Within DFT-r2SCAN, Cu2Al (space group P6122) is found to have a crystallographic density D_x of 6.93 g/cm3, an E_compound − E_competing phases of 15 meV per atom, a crystal binding energy relative to isolated atoms of 4.01 eV per atom and a total DOS at the Fermi energy of 0.27 per eV per atom.

Within DFT-r2SCAN, Co3Cu5C (space group P-3m1, No. 164) is found to have a crystallographic density D_x of 8.77 g/cm3, an E_compound − E_competing phases of 111 meV per atom, a crystal binding energy relative to isolated atoms of 4.47 eV per atom and a total DOS at the Fermi energy of 0.53 per eV per atom.

CuSi2P3 (space group Imm2) was studied in DFT-r2SCAN, where its formation energy from the elements equals -0.27 eV per atom.

Ru2NbAl (space group Fm-3m, No. 225) was studied in DFT-r2SCAN, where its bulk modulus B_0 equals 249 GPa.

Within r2SCAN+rVV10, ordered Cs0.5Rb0.5Se (11-20) (space group P-62m, No. 189) (remark: about 0.9 eV more on a face of like energy) is found to have an ionization energy (IE) calculated with a semilocal XC functional of 2.92 eV and an E_vac − E_CBM (semilocal DFT) of 1.59 eV.

MnFe6Co (space group R-3m, No. 166) was studied in DFT-r2SCAN, where its atomic volume equals 12.0 Å^3/atom.

Within r2SCAN+rVV10, CsZr2Ti4GaSi9Te2 (space group P-4m2, No. 115) is found to have a shear elastic modulus of 75 GPa and a Young's modulus of elasticity of 178 GPa.

Within DFT-r2SCAN, Sr2FeCrO8 (space group P-1, No. 2) (element: O) is found to have an O vacancy formation energy E_vac at the surface of 1.35 eV.

YAg8Al4 (001) (space group I4/mmm, No. 139) was studied in DFT-r2SCAN, where its surface energy equals 1.23 J/m^2.

Within DFT-HSE06, KTlTe2 (space group I4/mcm, No. 140) is found to have a calculated minimum direct energy gap of 0.96 eV and a calculated E_g^SOC of 0.41 eV.

SrCa6Ir (space group C2/c, No. 15) was studied in DFT-r2SCAN, where its atomic volume equals 40.6 Å^3/atom.

Within DFT-r2SCAN, RhPdAuIn2 (001) (space group Amm2, No. 38) (remark: on the RhIn side of (001), nearest to Rh) is found to have a dissociative adsorption barrier of gas-phase H2 (r2SCAN) of 0.11 eV.

Within r2SCAN+rVV10, Sn2PBr (space group R-3m, No. 166) is found to have a calculated energy band gap of 0.00 eV.

Cu15IrB16S32 (space group P-4, No. 81) was studied in r2SCANh, where its atomic volume equals 14.1 Å^3/atom.

The (100) surface of ReCl3 (space group P21/m) (slab: large) was studied in r2SCAN+rVV10, where its ΔE_ads(CO) with the XC functional of this run equals -0.40 eV.

Lu3Hf2N5 (space group I4/mmm) was studied in DFT-r2SCAN, where its crystallographic density D_x equals 12.71 g/cm3, its E_compound − E_competing phases equals 27 meV per atom, its crystal binding energy relative to isolated atoms equals 6.98 eV per atom and its total DOS at the Fermi energy equals 0.17 per eV per atom.

ZnAu2SiS4 (space group P-42c, No. 112) was studied in r2SCAN+rVV10, where its shear elastic modulus equals 5 GPa and its Young's modulus of elasticity equals 14 GPa.

Within r2SCAN+rVV10, Mg2In4SeS7 (space group P-1) is found to have a net magnetic moment μ of 0.00 μB/atom.

Within DFT-r2SCAN, B20 RhSn is found to have a crystallographic density D_x of 10.73 g/cm3, an E_compound − E_competing phases of 26 meV per atom, a crystal binding energy relative to isolated atoms of 4.77 eV per atom and a total DOS at the Fermi energy of 0.22 per eV per atom.

Co5Pt4 (space group Cmcm, No. 63) was studied in DFT-r2SCAN, where its formation energy from the elements equals -0.09 eV per atom.

Within DFT-r2SCAN, Mg2WMoN4 (space group Pm, No. 6) is found to have a crystallographic density D_x of 8.02 g/cm3, an E_compound − E_competing phases of 224 meV per atom, a crystal binding energy relative to isolated atoms of 5.37 eV per atom and a total DOS at the Fermi energy of 0.21 per eV per atom.

Within r2SCAN+rVV10, Ba2PdI2 (0001) (space group P-3m1, No. 164) is found to have a surface energy of 0.08 J/m^2.

BaAl2Ge2 (space group P-3m1, No. 164) was studied in DFT-r2SCAN, where its crystallographic density D_x equals 4.50 g/cm3, its E_compound − E_competing phases equals 17 meV per atom, its crystal binding energy relative to isolated atoms equals 3.87 eV per atom and its total DOS at the Fermi energy equals 0.07 per eV per atom.

BaTcO3 (space group Pm-3m, No. 221) was studied in DFT-HSE06, where its bulk modulus K at the HSE06 level equals 187 GPa, its shear modulus (HSE06) equals 109 GPa and its HSE06 Young's modulus equals 274 GPa.

Ba3Te2O7 (space group C2/c, No. 15) was studied in DFT-r2SCAN, where its net magnetic moment μ equals 0.00 μB/atom.

CaCdPd2Sn4O12 (001) (space group Pmmm, No. 47) was studied in r2SCAN+rVV10, where its surface energy equals 1.57 J/m^2.

Within r2SCAN+rVV10, CsNi8Cu12Te4 (space group P4/mmm) is found to have a net magnetic moment μ of 0.00 μB/atom.

Hg3As4O12I2 (space group P-1, No. 2) (elements: metals) was studied in r2SCAN+rVV10, where its lowest antisite pair formation energy equals 6.10 eV.

AgUO2(BO3) (space group Pbcm, No. 57) was studied in DFT-r2SCAN, where its formation energy from the elements equals -2.49 eV per atom.

B2 ruthenium aluminide was studied in DFT-r2SCAN, where its ρ(300 K) for 8 nm × 8 nm wire from r2SCAN equals 11.6 μΩ-cm.

Within DFT-r2SCAN, Ta3Zn2N2 (0001) (space group P6_3/mmc, No. 194) is found to have a WF of 4.72 eV.

Co16Ir3 (space group P-3m1, No. 164) was studied in DFT-r2SCAN (remark: the magnetic order is undecided), where its maximum magnetic moment on an individual atom equals 2.01 μ_B, its net magnetization equals 1.61 T, its magnitude of the spin polarisation of the Fermi-level density of states equals 46 % and its lowest energy among non-FM spin configurations, referenced to FM equals 0.0 meV per magnetic atom.